Calculated properties

| Crystal | Space group | Method | Result | experiment |
|---|---|---|---|---|
| ordered SiSe₀.₅S₁.₅ | #4 | HSE06+D3 | ρ 2.557 g/cm^3; mean nearest-neighbour distance 2.149 Å; cell parameter a 6.028 Å; lattice parameter b 7.881 Å; cell length c 6.540 Å; ∠(a, c) of the conventional cell 104.7 deg | - |
| ordered Hg₀.₂₅Cd₀.₇₅S₀.₂₅Se₀.₇₅ | #8 | HSE06 hybrid DFT | ρ 5.940 g/cm^3; mean nearest-neighbour distance 2.607 Å; cell parameter a 14.27 Å; lattice parameter b 4.306 Å; cell length c 7.454 Å; ∠(a, c) of the conventional cell 100.0 deg | - |
| Al2O3 | R3m | r2SCAN meta-GGA | ρ 3.751 g/cm^3; mean nearest-neighbour distance 1.864 Å; cell parameter a 3.003 Å; cell length c 17.34 Å; mean first-shell distance at the Al site 1.904 Å | Al2O3 (R-3c): density 3.9 g/cm³ (Dupont fibre) |
| Br₂KLi₄N | #166 | r2SCAN meta-GGA | ρ 2.738 g/cm^3; mean nearest-neighbour distance 2.335 Å; cell parameter a 3.893 Å; cell length c 33.36 Å; average distance from the K site to its 6 nearest neighbors 3.172 Å | - |